DFT results

| Formula | Space group | Functional | Result |
|---|---|---|---|
| intermetallic Y3Ni2 | #148 | r2SCAN meta-GGA | nearest-neighbour Ni–Ni distance 2.48 Å; minimum Y–Ni interatomic distance 2.78 Å |
| potassium lithium copper arsenide (KLi2Cu2As2) | #166 | r2SCAN meta-GGA | minimum Cu–As interatomic distance 2.37 Å; minimum Li–Cu interatomic distance 2.64 Å; minimum K–As interatomic distance 3.47 Å |
| K2UI5 | Pnma | r2SCAN+U | minimum U–I interatomic distance 3.20 Å; minimum K–I interatomic distance 3.60 Å |
| intermetallic CuAgAu2 | #25 | r2SCAN meta-GGA | minimum Ag–Au interatomic distance 2.77 Å; minimum Cu–Au interatomic distance 2.80 Å |
| C14H20CoN18S2 | #2 | r2SCAN+rVV10 | minimum C–H interatomic distance 1.07 Å; minimum C–N interatomic distance 1.18 Å; nearest-neighbour N–N distance 1.29 Å; minimum C–S interatomic distance 1.62 Å; minimum Co–N interatomic distance 2.05 Å |
| Cs3Sb2(NO3)3F6 | #15 | r2SCAN meta-GGA | minimum N–O interatomic distance 1.24 Å; minimum Sb–F interatomic distance 1.97 Å; minimum Cs–O interatomic distance 3.06 Å; minimum Cs–F interatomic distance 3.09 Å |
| intermetallic La2AuZn2 | #12 | r2SCAN meta-GGA | nearest-neighbour Zn–Zn distance 2.51 Å; minimum Au–Zn interatomic distance 2.69 Å; minimum La–Zn interatomic distance 3.08 Å; minimum La–Au interatomic distance 3.11 Å |
| KSbF6 | #206 | r2SCAN meta-GGA | minimum Sb–F interatomic distance 1.89 Å; minimum K–F interatomic distance 2.66 Å |
| intermetallic Zn3Ga2Al | #194 | r2SCAN meta-GGA | nearest-neighbour Al–Al distance 2.80 Å; nearest-neighbour Ga–Ga distance 2.80 Å; nearest-neighbour Zn–Zn distance 2.80 Å |
| C20H16Cd2N10O16 | #2 | r2SCAN+rVV10 | minimum Cd–O interatomic distance 2.28 Å |
| YCu2As2O4Se2 | #12 | r2SCAN meta-GGA | minimum As–O interatomic distance 1.74 Å; minimum Y–O interatomic distance 2.32 Å; minimum Cu–Se interatomic distance 2.42 Å |
| intermetallic Zr6IrAl2 | #189 | r2SCAN meta-GGA | minimum Zr–Ir interatomic distance 2.68 Å; minimum Zr–Al interatomic distance 2.97 Å |
| magnesium chromium vanadium sulfide (Mg2CrV3S8) | #166 | r2SCAN meta-GGA | minimum Mg–S interatomic distance 2.41 Å; minimum Cr–S interatomic distance 2.42 Å; minimum V–S interatomic distance 2.45 Å |
| manganese indium tungsten oxide (MnInWO6) | #102 | r2SCAN+U | minimum W–O interatomic distance 1.85 Å; minimum Mn–O interatomic distance 1.95 Å; minimum In–O interatomic distance 2.12 Å |
| Y4GeTe3 | #65 | r2SCAN+rVV10 | minimum Y–Ge interatomic distance 2.85 Å; minimum Y–Te interatomic distance 3.05 Å |
| intermetallic NbPd4Au3 | #139 | r2SCAN meta-GGA | minimum Nb–Pd interatomic distance 2.76 Å; minimum Pd–Au interatomic distance 2.76 Å |